Computed values

formula; space group; method; result
Sr2GeSi; P21/m; r²SCAN; mean interband ε″ (800–2500 nm) 8.5
TiHSeBr; R3m; r2SCAN+rVV10; mean atomic volume 17 A^3/atom